SnTi12Zn3 (Im-3m) by PBEsol -> formation enthalpy -0.18 eV/atom
AlGa3O4 (C2) by PBEsol -> formation enthalpy -1.83 eV/atom
Ge4HfMo2Zr3 (Amm2) by r2SCAN -> formation enthalpy -0.73 eV/atom
Mg2NaP2Rb (P4mm) by optB88-vdW -> formation enthalpy -0.71 eV/atom
CdCs2GeTe4 (I-42m) by TM (remark: doubtful: it includes the strain energy of another functional's geometry) -> formation enthalpy -0.64 eV/atom
Ir2TaTi (P4/mmm) by r²SCAN+SOC (remark: doubtful: it includes the strain energy of another functional's geometry) -> formation enthalpy -0.80 eV/atom
S3Se5Ti2Zr2 (Cm) by SOGGA11 (remark: doubtful: it includes the strain energy of another functional's geometry) -> formation enthalpy -1.27 eV/atom
Mo2ReS5Te (Cm) by r²SCAN+D3(BJ)-ATM+SOC (remark: doubtful: it includes the strain energy of another functional's geometry) -> formation enthalpy -0.73 eV/atom
copper pyrovanadate (Fdd2) by PBEsol (remark: not the ground state) -> formation enthalpy -1.69 eV/atom
Nb2ScTa6 (Immm) by PET-OMAD-S (machine-learned potential) -> formation enthalpy 0.08 eV/atom
BaIn4P4Sr (P2/m) by PET-MAD-S 1.6 (machine-learned potential) -> formation enthalpy -0.78 eV/atom
PdZn5 (Amm2) by MACE-MPA-0 (machine-learned potential) -> formation enthalpy -0.21 eV/atom
Nb5Ru6Pt (Immm) by SevenNet-0 (machine-learned potential) -> formation enthalpy -0.26 eV/atom
NiRuScZn (F-43m) by OFR2 (remark: doubtful: it includes the strain energy of another functional's geometry) -> formation enthalpy -0.29 eV/atom
AlGaH2Na2P2 (Cm) by PET-MAD-S 1.6+D3(BJ) (machine-learned potential) -> formation enthalpy -0.53 eV/atom
MoNb2Zn (P4/mmm) by r2SCAN -> formation enthalpy -0.09 eV/atom
SnGe3Te4 (Amm2) by r²SCAN+rVV10 -> formation enthalpy -0.01 eV/atom
Bi2GeSe5Sn (Cm) by PBEsol -> formation enthalpy -0.32 eV/atom
BaSrTl2I6 (R3) by MS2 (remark: doubtful: it includes the strain energy of another functional's geometry) -> formation enthalpy -1.44 eV/atom
Ag3Cu2 (P4/mmm) by PET-OMat-S (machine-learned potential) -> formation enthalpy 0.05 eV/atom
AgAu4Pt (Cmc21) by PBEsol -> formation enthalpy 0.00 eV/atom
BaIrS2 (Cmcm) by PBEsol -> formation enthalpy -1.14 eV/atom
CdHgZn3Te5 (R3m) by PBEsol -> formation enthalpy -0.33 eV/atom
AsNa2Pb4Rb2Sb3 (Cm) by r²SCAN-L (remark: doubtful: it includes the strain energy of another functional's geometry) -> formation enthalpy -0.37 eV/atom